Formula  Symmetry  Case  Functional  Remark  Acceptor charge transition level (CTL) of the defect above EV in DD-RSH-CAM [eV]  DD-RSH-CAM depth of the defect's deepest level from the nearer band edge [eV]
Li2NdCuOSeS  Pmmn  nitrogen-for-oxygen substitution  a hydrogen-like model (on r2SCAN+rVV10's band mass)  a hydrogen-like estimate; 4f levels left out  0.05  0.05